First-principles data

With r2SCAN, we obtain for TiCuAl₄ (space group Cmmm) a cell parameter a of 5.849 Å, a lattice constant b of 8.879 Å, a lattice constant c of 4.164 Å, a ρ of 3.369 g/cm^3 and a ⟨d_NN⟩ of 2.562 Å.
Calculations on Rb₂Cd₂F₄BrCl (space group I4mm) with r2SCAN yield a ρ of 4.123 g/cm^3, a ⟨d_NN⟩ of 2.403 Å, a cell parameter a of 6.005 Å, a lattice constant c of 13.11 Å, an average Cl nearest-neighbor distance of 2.486 Å and an average Br nearest-neighbor distance of 2.584 Å.
With r2SCAN, we obtain for Sc₂InGaN₄ (space group R-3m) a ρ of 6.092 g/cm^3, a ⟨d_NN⟩ of 2.227 Å, a cell parameter a of 3.194 Å, a lattice constant c of 30.59 Å and a mean bond length between the Ga site and its 6 nearest neighbours of 2.188 Å.
Calculations on Cs2VI3F (space group Immm) (+2% uniaxial strain along [010]) with HSE06 yield a cell parameter a of 4.285 Å, a lattice constant b of 6.292 Å, a lattice constant c of 19.75 Å, a ρ of 4.468 g/cm^3, a ⟨d_NN⟩ of 2.953 Å and a smallest first-neighbour distance of vanadium of 2.142 Å.